Simulation summary

Ta2BP(11-20) (space group P63/mmc) (5.0 Å film) was studied in r²SCAN, where its DOS within ~0.2 eV of EF equals 0.414 states/eV per atom. Within HISS, Ba5Zn4Ga (space group P4/mmm) is found to have a DOS within ~0.2 eV of EF of 0.581 states/eV per atom.